First-principles data

At the r2SCAN level, BaNpTaO<sub>6</sub> [P-31c] shows a magnetization of 0.15 T. According to r2SCAN+rVV10, Cs<sub>2</sub>Np<sub>2</sub>Se<sub>5</sub> [Cmce] has a magnetization of 0.25 T and a Fermi-level spin polarization of 100 %. At the r2SCAN level, TiTa3Nb [C2/m] shows a magnetization of 0.053 T and a Fermi-level spin polarization of 5 %. According to r2SCAN+U, MgNiCoF<sub>6</sub> [P-31c] has a magnetization of 0.12 T. According to r2SCAN, WFeNiIr [I-4m2] has a magnetization of 0.60 T and a Fermi-level spin polarization of -14 %. At the r2SCAN level, BaCuRuO<sub>5</sub> [P-1] shows a magnetization of 0.11 T and a Fermi-level spin polarization of 100 %. According to r2SCAN+U, Y2NiCoO6 [P21/c] has a magnetization of 0.33 T. According to r2SCAN+U, AgMgMnCl6 [P-31c] has a magnetization of 0.23 T and a Fermi-level spin polarization of 100 %. According to r2SCAN, NiPtCu3 [Pnma] has a magnetization of 0.10 T and a Fermi-level spin polarization of -46 %. At the r2SCAN level, Eu<sub>2</sub>Ta<sub>2</sub>O<sub>7</sub> [Cmcm] shows a magnetization of 1.06 T and a Fermi-level spin polarization of 72 %. According to r2SCAN, Na<sub>2</sub>AlF<sub>6</sub> [P2<sub>1</sub>/c] has a magnetization of 0.098 T and a Fermi-level spin polarization of -100 %. At the r2SCAN level, Ba<sub>2</sub>CaPd<sub>9</sub> [R-3m] shows a magnetization of 0.027 T and a Fermi-level spin polarization of -20 %. According to r2SCAN, K2NpF8 [I4/mmm] has a magnetization of 0.055 T. At the r2SCAN level, LuFeC<sub>2</sub> [Amm2] shows a magnetization of 0.43 T and a Fermi-level spin polarization of -54 %. At the r2SCAN level, CrFeGe [P-3m1] shows a magnetization of 0.31 T and a Fermi-level spin polarization of -6 %. According to r2SCAN, Ti<sub>4</sub>RuBi<sub>2</sub> [I4/mcm] has a magnetization of 0.16 T and a Fermi-level spin polarization of 92 %. At the r2SCAN+rVV10 level, Cs<sub>4</sub>Ce<sub>3</sub>AgS<sub>8</sub> [R-3m] shows a magnetization of 0.025 T and a Fermi-level spin polarization of 100 %. According to r2SCAN, Cr<sub>2</sub>Fe<sub>3</sub>Ge<sub>2</sub> [R3m] has a magnetization of 0.98 T and a Fermi-level spin polarization of -20 %. According to r2SCAN, CePdGa [Pnma] has a magnetization of 0.20 T and a Fermi-level spin polarization of 40 %. According to r2SCAN, Ce<sub>2</sub>P<sub>3</sub>N<sub>7</sub> [C2/c] has a magnetization of 0.16 T. According to r2SCAN, Co<sub>2</sub>Ni<sub>5</sub>Pd<sub>5</sub> [C2/m] has a magnetization of 0.74 T and a Fermi-level spin polarization of -71 %. According to r2SCAN+rVV10, Na3GdBr6 [P2_1/c] has a magnetization of 0.28 T. According to r2SCAN+rVV10, Na<sub>2</sub>CeSnSe<sub>4</sub> [P2/m] has a magnetization of 0.043 T and a Fermi-level spin polarization of 61 %. According to r2SCAN, AgRhAsO<sub>6</sub> [P-31c] has a magnetization of 0.12 T and a Fermi-level spin polarization of -43 %. At the r2SCAN level, MnAu7 [I4/mmm] shows a magnetization of 0.38 T and a Fermi-level spin polarization of 1 %. According to r2SCAN+U, NaAc4Co3O12 [Im-3] has a magnetization of 0.19 T and a Fermi-level spin polarization of 42 %. At the r2SCAN level, Ni<sub>4</sub>Rh<sub>2</sub>Pt<sub>3</sub> [C2/m] shows a magnetization of 0.64 T and a Fermi-level spin polarization of -57 %. At the r2SCAN level, ordered Sr<sub>1.5</sub>Ca<sub>3.5</sub>Ga<sub>2</sub> [C2/m] shows a magnetization of 0.001 T and a Fermi-level spin polarization of 71 %. According to r2SCAN, LiVTe2 [C2/m] has a magnetization of 0.25 T and a Fermi-level spin polarization of 82 %. According to r2SCAN, HfNb3Co8 [P3m1] has a magnetization of 0.89 T and a Fermi-level spin polarization of -17 %. According to r2SCAN, TlNiPuS3 [Cmcm] has a magnetization of 0.25 T and a Fermi-level spin polarization of 100 %. At the r2SCAN level, La<sub>3</sub>TiAl<sub>8</sub> [R3m] shows a magnetization of 0.080 T and a Fermi-level spin polarization of -34 %.